1. anti-aligned bilayer SnS$_{2}$ under interlayer sliding (initial stacking AbC AcB, final stacking AbC BaC), vertical pressure P$_{z}$ = 1 GPa, site labels in bottom-up order, uppercase anions: optB86b-vdW (remark: the same calculation in r2SCAN+rVV10 missed its lab check; sensitive to the choice of valence shells) domain wall width w$_{shear}$ (FK model) 2.81 nm
2. parallel-aligned BN homobilayer undergoing in-plane interlayer translation from Ab Bc to Ab Ca registry, vertical pressure P$_{z}$ = 1 GPa, site labels in bottom-up order, uppercase anions: rev-vdW-DF2 (remark: the same calculation in r2SCAN+rVV10 missed its lab check; sensitive to the choice of valence shells) domain wall width w$_{shear}$ (FK model) 6.08 nm
3. anti-aligned bilayer SnSe$_{2}$ under interlayer sliding (initial stacking AbC AcB, final stacking AbC BaC), -4% in-plane biaxial strain, sites labeled bottom to top, uppercase for anions and lowercase for cations: rev-vdW-DF2 (remark: the same calculation in r2SCAN+rVV10 missed its lab check; sensitive to the choice of valence shells) domain wall width w$_{shear}$ (FK model) 3.63 nm
4. anti-aligned bilayer HfSe$_{2}$ under interlayer sliding (initial stacking AbC AcB, final stacking AbC BaC), vertical pressure P$_{z}$ = 1 GPa, site labels in bottom-up order, uppercase anions: optB86b-vdW (remark: the same calculation in r2SCAN+rVV10 missed its lab check; sensitive to the choice of valence shells) domain wall width w$_{shear}$ (FK model) 3.68 nm
5. bilayer MoSe$_{2}$ (0° twist, sliding from AbA BcB to AbA CaC), vertical pressure P$_{z}$ = 0.5 GPa, site labels in bottom-up order, uppercase anions: rev-vdW-DF2 (remark: the same calculation in r2SCAN+rVV10 missed its lab check; sensitive to the choice of valence shells) domain wall width w$_{shear}$ (FK model) 3.39 nm
6. bilayer α-In$_{2}$Se$_{3}$ (tetrahedral sides facing each other) sliding from AcBbA BcCaB to AcBbA CaAbC stacking, vertical pressure P$_{z}$ = 1 GPa, site labels in bottom-up order, uppercase anions: rev-vdW-DF2 (remark: the same calculation in r2SCAN+rVV10 missed its lab check; a layer's own planes slip at some shifts, so it may keep its form only by symmetry; sensitive to the choice of valence shells) domain wall width w$_{shear}$ (FK model) 2.76 nm
7. parallel H-MoTe$_{2}$ homobilayer along the lateral displacement pathway from AbA BcB to AbA CaC, vertical pressure P$_{z}$ = 8 GPa, site labels in bottom-up order, uppercase anions: optB86b-vdW (remark: the same calculation in r2SCAN+rVV10 missed its lab check; sensitive to the choice of valence shells) domain wall width w$_{shear}$ (FK model) 1.60 nm
8. anti-aligned bilayer PtSe$_{2}$ under interlayer sliding (initial stacking AbC AcB, final stacking AbC BaC), sites labeled bottom to top, uppercase for anions and lowercase for cations: DFT (LDA) (remark: the same calculation in r2SCAN+rVV10 missed its lab check) domain wall width w$_{shear}$ (FK model) 2.47 nm
9. bilayer of WSSe (S-W-Se from the bottom) on WSSe (Se-W-S from the bottom) sliding from AbA BcB to AbA CaC stacking, sites labeled bottom to top, uppercase for anions and lowercase for cations: rev-vdW-DF2 (remark: the same calculation in r2SCAN+rVV10 missed its lab check; sensitive to the choice of valence shells) domain wall width w$_{shear}$ (FK model) 4.03 nm
10. a bilayer of α-In2Se3-type In2S3 (fourfold side down) on α-In2Se3-type In2S3 (fourfold side up) sliding from AcBbA BcCaB to AcBbA CaAbC stacking, sites lettered from the bottom, anions in capitals: optB86b-vdW (remark: the same calculation in r2SCAN+rVV10 missed its lab check; a layer's own planes slip at some shifts, so it may keep its form only by symmetry; sensitive to the choice of valence shells) domain wall width w$_{shear}$ (FK model) 3.54 nm
11. bilayer WSe$_{2}$ (0° twist, sliding from AbA BcB to AbA CaC), vertical pressure P$_{z}$ = 2 GPa, site labels in bottom-up order, uppercase anions: r2SCAN+rVV10 (remark: this method missed its lab check) domain wall width w$_{shear}$ (FK model) 3.29 nm
12. bilayer WS$_{2}$ (0° twist, sliding from AbA BcB to AbA CaC), -4% in-plane biaxial strain, sites labeled bottom to top, uppercase for anions and lowercase for cations: optB86b-vdW (remark: the same calculation in r2SCAN+rVV10 missed its lab check; sensitive to the choice of valence shells) domain wall width w$_{shear}$ (FK model) 5.08 nm
13. anti-aligned bilayer PtS$_{2}$ under interlayer sliding (initial stacking AbC AcB, final stacking AbC BaC), -2% in-plane biaxial strain, sites labeled bottom to top, uppercase for anions and lowercase for cations: r2SCAN+rVV10 (remark: this method missed its lab check) domain wall width w$_{shear}$ (FK model) 3.39 nm
14. bilayer MoS$_{2}$ (0° twist, sliding from AbA BcB to AbA CaC), sites labeled bottom to top, uppercase for anions and lowercase for cations: r2SCAN+rVV10 (remark: this method missed its lab check) domain wall width w$_{shear}$ (FK model) 4.13 nm
15. bilayer of MoSSe (Se-Mo-S from the bottom) on MoSSe (S-Mo-Se from the bottom) sliding from AbA BcB to AbA CaC stacking, sites labeled bottom to top, uppercase for anions and lowercase for cations: DFT (LDA) (remark: the same calculation in r2SCAN+rVV10 missed its lab check) domain wall width w$_{shear}$ (FK model) 3.74 nm
16. anti-aligned bilayer ZrSe$_{2}$ under interlayer sliding (initial stacking AbC AcB, final stacking AbC BaC), vertical pressure P$_{z}$ = 4 GPa, site labels in bottom-up order, uppercase anions: rev-vdW-DF2 (remark: the same calculation in r2SCAN+rVV10 missed its lab check; sensitive to the choice of valence shells) domain wall width w$_{shear}$ (FK model) 2.60 nm
17. parallel InSe homobilayer undergoing a sliding-induced stacking transition from AbbA BccB to AbbA CaaC, vertical pressure P$_{z}$ = 1 GPa, site labels in bottom-up order, uppercase anions: optB86b-vdW (remark: the same calculation in r2SCAN+rVV10 missed its lab check; sensitive to the choice of valence shells) domain wall width w$_{shear}$ (FK model) 2.66 nm